Computed values

Calculations on tetragonal GdMoO₄ [I4₁/amd] with r2SCAN+U yield a magnetic moment per atom of 0.00 μ_B/atom. With r²SCAN, we obtain for orthorhombic Cs₂Cu(CO₃)₂ [Fdd2] a magnetic moment per atom of 0.00 μ_B/atom. Calculations on Nb2MoCr [P4/mmm] with r²SCAN yield a magnetic moment per atom of 0.00 μ_B/atom. With r²SCAN, we obtain for rhombohedral La₂Ni₁₅Au₂ [R3̄m] a magnetic moment per atom of 0.37 μ_B/atom. With r²SCAN, we obtain for tetragonal VWMn₂ [P4/mmm] a magnetic moment per atom of 0.43 μ_B/atom. Calculations on Co3Si [P63/mmc] with r²SCAN yield a magnetic moment per atom of 0.99 μ_B/atom. Calculations on triclinic Ce₅V₂O₁₂ [P1] with r2SCAN+U yield a magnetic moment per atom of 0.32 μ_B/atom. With r²SCAN, we obtain for cubic Sr₂ScRuO₆ [Fm3̄m] a magnetic moment per atom of 0.00 μ_B/atom. Calculations on monoclinic Zn₂Ta₂VO₈ [C2/c] with r2SCAN+U yield a magnetic moment per atom of 0.00 μ_B/atom. Calculations on orthorhombic CsCe₂S₆ [Amm2] with r2SCAN+rVV10 yield a magnetic moment per atom of 0.11 μ_B/atom. With r²SCAN, we obtain for tetragonal LiMnP [P4/nmm] a magnetic moment per atom of 0.00 μ_B/atom. Calculations on RbK2CeF8 [I-4m2] with r²SCAN yield a magnetic moment per atom of 0.08 μ_B/atom. Calculations on tetragonal CaCuF₄ [I4₁/a] with r2SCAN+U yield a magnetic moment per atom of 0.00 μ_B/atom. With r²SCAN, we obtain for cubic Cs₂RbGdF₆ [Fm3̄m] a magnetic moment per atom of 0.70 μ_B/atom. Calculations on triclinic Nb₃Te₅ [P1] with r2SCAN+rVV10 yield a magnetic moment per atom of 0.03 μ_B/atom. Calculations on MnAu7In2Sb2 [I4/mmm] with r²SCAN yield a magnetic moment per atom of 0.00 μ_B/atom.